HSEsol predicts that orthorhombic SnCeSrBaO6 (Pmmm) has a calculated band gap of 4.4 eV. HSE06@PBE predicts that rock-salt NaBr (Fm-3m) has a calculated band gap of 5.2 eV. As measured, NaBr (Fm-3m) has a band gap of 7.5 eV (rock-salt, approximate). HSE06@PBE predicts that rhombohedral Au3NaK2Sb2 (R-3m) has a calculated band gap of 1.3 eV. PBEsol+D3(BJ) gives rhombohedral PbHgSTe (R3m) a calculated band gap of 0.0 eV.